Within DFT-PBEsol, monoclinic (P21/c) HfO2 with Al on 6.25% of the cation sites and compensating vacancies on 1.56% of the O sites (clamped to the polar phase's (001) plane at -2% biaxial strain, in its own lowest orientation, one quasi-random Hf30Al2O63 cell) (remark: not checked against measurements) is found to have a calculated energy gap (counting any defect levels) of 3.92 eV.
Within DFT-r2SCAN, strontium-doped HfO2, monoclinic P21/c polymorph, 3.12% cation-site substitution, 1.56% of O sites vacant as compensation (Hf31SrO63 SQS supercell, one configuration, matched to the polar phase's (111) plane at +1% biaxial strain, own lowest-energy orientation) (remark: not checked against measurements) is found to have a calculated energy gap (counting any defect levels) of 4.26 eV.
Within HSE06 on r2SCAN+rVV10 geometries, a WSSe-on-MoSe2 heterobilayer in AbA BaB registry (S-W-Se with S at the interface) (stacking notation starts at the bottom, capitals mark anions, common in-plane lattice imposed on the layers) (remark: not checked against measurements) is found to have a calculated energy gap of 1.49 eV.
zinc-blende-type AlN alloyed with Dy at a cation fraction of 4.17% (unstressed, disorder represented by a single Al46Dy2N48 quasirandom cell) was studied in DFT-r2SCAN (remark: the same calculation in HSE06 missed its lab check; 4f levels left out), where its calculated energy gap (counting any defect levels) equals 3.70 eV.
the anatase polymorph of TiO2 ((112)-oriented film under -1% biaxial strain, space group C2/c) was studied in G0W0@PBEsol on r2SCAN+rVV10 geometries (remark: not checked against measurements), where its calculated energy gap equals 3.86 eV.
rock salt AlN with Ca on 8.33% of the cation sites and O on 8.33% of the anion sites (stress-free, one quasi-random Al44Ca4N44O4 cell) was studied in HSE06 on r2SCAN+rVV10 geometries (remark: this method missed its lab check), where its calculated energy gap (counting any defect levels) equals 5.24 eV.
Within DFT-HSE06, wz-AlN:Mg,Zr with 16.7% Mg and 16.7% Zr as percentages of all cation sites (unstressed, disorder represented by a single Al32Mg8Zr8N48 quasirandom cell) (remark: this method missed its lab check) is found to have a calculated energy gap (counting any defect levels) of 3.23 eV.
Within DD-PBE0 on r2SCAN+rVV10 geometries, the 8-formula-unit perovskite SrTiO3 cell containing 1 Y in place of Ti and 1 H on interstitial sites (most stable configuration found, fully relaxed cell, P1 symmetry) (remark: not checked against measurements) is found to have a calculated energy gap of 3.84 eV.
a 5-layer stack of MoS2 in AbA CaC AcA CaC AcA stacking (sites lettered from the bottom, anions in capitals) was studied in HSE06 on r2SCAN+rVV10 geometries (remark: not checked against measurements), where its calculated energy gap equals 1.55 eV.
BaTiO3 (perovskite, 8 f.u. cell, 1 Mg in place of Ba) (P4mm, cell relaxed at zero pressure) was studied in HSE06 on r2SCAN+rVV10 geometries (remark: not checked against measurements), where its calculated energy gap equals 3.32 eV.
Within DFT-r2SCAN, Yb-doped rocksalt AlN with 33.3% of the cation sites substituted (unstressed, disorder represented by a single Al32Yb16N48 quasirandom cell) (remark: the same calculation in HSE06 missed its lab check; 4f levels left out) is found to have a calculated energy gap (counting any defect levels) of 2.06 eV.
GaN in the flat-layer P6_3/mmc-type hexagonal structure (planarity imposed), 8.33% of cation sites occupied by Y (0% biaxial strain relative to the wurtzite phase's (0001) plane, one Ga44Y4N48 SQS cell) was studied in HSE06 on r2SCAN+rVV10 geometries (remark: this method missed its lab check), where its calculated energy gap (counting any defect levels) equals 3.08 eV.
Within HSE06 on r2SCAN+rVV10 geometries, polar orthorhombic (Pca21) HfO2 with Be on 9.38% of the cation sites and compensating vacancies on 4.69% of the O sites (zero stress, one Hf29Be3O61 SQS supercell, coherent switching, oxygen moving across the cation planes, Pbcm pathway) (remark: the polar phase is strongly distorted; a more distorted form of the stress-free polar phase is lower; includes an atom's hop to another site) is found to have a calculated energy gap (at the transition state) of 5.11 eV.
Al0.67Sc0.33N in the flat-layer P6_3/mmc-type hexagonal structure (planarity imposed), 8.33% of cation sites occupied by La (0% biaxial strain relative to the wurtzite phase's (0001) plane, one Al28Sc16La4N48 SQS cell) was studied in r2SCAN+rVV10 (remark: the same calculation in HSE06 missed its lab check), where its calculated energy gap (counting any defect levels) equals 1.51 eV.
Within r2SCAN+rVV10, antipolar Pbca ZrO2 doped with 6.25 cat.% Ge that successively fills adjacent cation planes perpendicular to the b axis of the polar phase (supercell of Zr30Ge2O64, σij = 0 for all components) (remark: not checked against measurements) is found to have a calculated energy gap (counting any defect levels) of 4.13 eV.
polar orthorhombic (Pca21) HfO2 with Y on 6.25% of the cation sites and compensating vacancies on 1.56% of the O sites ((111) thin film under +3% biaxial strain, one quasirandom Hf30Y2O63 supercell) was studied in HSE06 on r2SCAN+rVV10 geometries (remark: not checked against measurements), where its calculated energy gap (counting any defect levels) equals 5.10 eV.
a bilayer of H-WSTe (Te-W-S from the bottom) on MoSe2 in AbA BcB stacking (stacking notation starts at the bottom, capitals mark anions, common in-plane lattice imposed on the layers) was studied in HSE06 on r2SCAN+rVV10 geometries (remark: not checked against measurements), where its calculated energy gap equals 0.81 eV.
polar orthorhombic (Pca21) HfO2 ((011) film at -2% biaxial strain, uniform polarization reversal through the tetragonal structure) was studied in HSE06 on r2SCAN+rVV10 geometries, where its calculated energy gap (at the transition state) equals 6.38 eV.
antipolar o-ZrO2 (Pbca) with Ge substituted at 9.38% of the cation sites (unstressed, disorder represented by a single Zr29Ge3O64 quasirandom cell) was studied in r2SCAN+rVV10 (remark: not checked against measurements), where its calculated energy gap (counting any defect levels) equals 3.79 eV.
gallium-doped ZrO2, monoclinic P21/c polymorph, 6.25% cation-site substitution, 1.56% of O sites vacant as compensation (Zr30Ga2O63 SQS supercell, one configuration, matched to the polar phase's (001) plane at +3% biaxial strain, own lowest-energy orientation) was studied in DFT (LDA) (remark: not checked against measurements), where its calculated energy gap (counting any defect levels) equals 3.56 eV.
(Y, Nb) co-doped monoclinic HfO2 (P21/c) with 3.12% Y and 3.12% Nb on the cation sites (unstressed, disorder represented by a single Hf30YNbO64 quasirandom cell) was studied in HSE06 on r2SCAN+rVV10 geometries (remark: not checked against measurements), where its calculated energy gap (counting any defect levels) equals 4.53 eV.
Within HSE06 on r2SCAN+rVV10 geometries, the (11-20)-oriented 180° domain wall in ZnO with the wurtzite structure ({11-20} inversion domain boundary, biaxially strained by +2% in the plane normal to [0001]) (remark: not checked against measurements; small changes of the gap are unreliable) is found to have a calculated energy gap (of a single domain, on the supercell's k-mesh) of 2.52 eV, a calculated energy gap (with the walls, on the supercell's k-mesh) of 2.52 eV, a ΔE_VBM relative to a single domain of 0.02 eV and a conduction band edge relative to a single domain's of 0.02 eV.
monoclinic (P21/c) HfO2 with Sr on 6.25% of the cation sites and compensating vacancies on 3.12% of the O sites (clamped to the polar phase's (001) plane at 0% biaxial strain, in its own lowest orientation, one quasi-random Hf30Sr2O62 cell) was studied in HSE06 on r2SCAN+rVV10 geometries (remark: not checked against measurements), where its calculated energy gap (counting any defect levels) equals 5.02 eV.
Within DFT-PBEsol, monoclinic (P21/c) ZrO2 with Al on 6.25% of the cation sites and V on 6.25% of the cation sites (stress-free, one quasi-random Zr28Al2V2O64 cell) (remark: not checked against measurements) is found to have a calculated energy gap (counting any defect levels) of 1.98 eV.
lutetium-doped Hf0.5Zr0.5O2, monoclinic P21/c polymorph, 18.8% cation-site substitution, 4.69% of O sites vacant as compensation (unstressed, disorder represented by a single Hf13Zr13Lu6O61 quasirandom cell) was studied in HSE06 on r2SCAN+rVV10 geometries (remark: not checked against measurements; the monoclinic phase is strongly distorted), where its calculated energy gap (counting any defect levels) equals 5.23 eV.
Within r2SCAN+rVV10, zinc blende Al0.67Sc0.33N with Ca on 2.08% of the cation sites and Hf on 2.08% of the cation sites (stress-free, one quasi-random Al30Sc16HfCaN48 cell) (remark: the same calculation in HSE06 missed its lab check) is found to have a calculated energy gap (counting any defect levels) of 2.69 eV.
GaN in the flat-layer P6_3/mmc-type hexagonal structure (planarity imposed), 25% of cation sites occupied by Sc (0% biaxial strain relative to the wurtzite phase's (0001) plane, one Ga36Sc12N48 SQS cell) was studied in HSE06 on r2SCAN+rVV10 geometries (remark: this method missed its lab check), where its calculated energy gap (counting any defect levels) equals 3.21 eV.
Ga0.75Sc0.25N in the flat-layer P6_3/mmc-type hexagonal structure (planarity imposed), 2.08% of cation sites occupied by Gd (unstressed, disorder represented by a single Ga35Sc12GdN48 quasirandom cell) was studied in HSE06 on r2SCAN+rVV10 geometries (remark: this method missed its lab check; 4f levels left out), where its calculated energy gap (counting any defect levels) equals 2.69 eV.
polar orthorhombic (Pca21) HfO2 with Y on 12.5% of the cation sites and compensating vacancies on 3.12% of the O sites, with the dopants filling adjacent cation planes in turn, normal to the polar phase's a axis (stress-free, Hf28Y4O62 cell, uniform polarization reversal with the polar and spacer layers swapping roles) was studied in HSE06 on r2SCAN+rVV10 geometries, where its calculated energy gap (at the transition state) equals 5.65 eV.
Within DD-PBE0 on r2SCAN+rVV10 geometries, a (110) SrTiO3/SrZrO3 perovskite SL (alternating blocks of 1 and 1 cation layers, unstressed cell, SG P21) (remark: not checked against measurements) is found to have a calculated energy gap of 4.65 eV.
monoclinic (P21/c) ZrO2 with Al on 12.5% of the cation sites and Nb on 12.5% of the cation sites (stress-free, one quasi-random Zr24Al4Nb4O64 cell) was studied in DFT-HSE06 (remark: not checked against measurements), where its calculated energy gap (counting any defect levels) equals 4.62 eV.
Within DFT-r2SCAN, rock salt AlN with Zn on 4.17% of the cation sites and Ti on 4.17% of the cation sites (stress-free, one quasi-random Al44Zn2Ti2N48 cell) (remark: the same calculation in HSE06 missed its lab check) is found to have a calculated energy gap (counting any defect levels) of 1.93 eV.